Calculated properties

We ran PBEsol on RhCu2 [P-3m1] and found that its enthalpy of formation is 0.05 eV atom⁻¹. When MgTiSn [P4/nmm, no. 129] is calculated with r2SCAN, the mean atomic volume is 21.6 Å³ per atom.